We ran DFT-LDA on a (001)-oriented Tl₂HgBr₄ surface in C2/m, No. 12 (22.2 Å thick film) (remark: doubtful: it includes the strain energy of another functional's geometry) and found that its surface energy is 0.11 J/m². When a (0001)-oriented Nb₃W surface in R3̄m, No. 166 (3.7 Å thick film) is calculated with DFT (r2SCAN), the surface energy is 2.80 J/m². We ran HSE12 on Au₂Cu₃InSn₆ in P3̄m1, No. 164 and found that its N(E) within ~0.4 eV of EF is 0.328 states/eV per atom. When La₅Ag₄Sn in P4/mmm, No. 123 is calculated with PET-OMat-S (machine-learned potential) (remark: without LO-TO splitting), the ω_max(Γ) is 121 cm^-1. We ran DFT (r2SCAN) on SrGa₂Al in Pnma, No. 62 and found that its unit cell dimension a is 7.585 Å, its cell length b is 4.188 Å and its c is 11.49 Å. We ran r²SCAN+rVV10 on BPSe₄ in I4̄, No. 82 (remark: doubtful: it includes the strain energy of another functional's geometry) and found that its E_f is -0.14 eV/atom. When a neutral Te vacancy defect (Vac_{Te}) (site 1 of 6) in Mg₂Zn₅STe₆ in R3m, No. 160 (cell size N_atoms = 42) is calculated with hybrid DFT (HSE06), the computed largest energy gap near the Fermi level is 1.619 eV and the computed energy gap between occupied and unoccupied states is 1.619 eV. When MnCo₂PdNi₄ in P4̄m2, No. 115 is calculated with DFT (PBEsol), the average volume per atom is 11.2 Å3/atom.